DFT results

trigonal Cd1 Mg1 O3 Zn1 (space group P3m1, No. 156) (-1.5% [1-100] uniaxial strain) was studied in DFT (PBE), where its orientationally averaged effective hole mass (harmonic average) equals 1.121 m₀, its strain energy Es equals 1.272 meV atom⁻¹ and its uniaxial tensile stress (negative in compression) equals -2.535 GPa.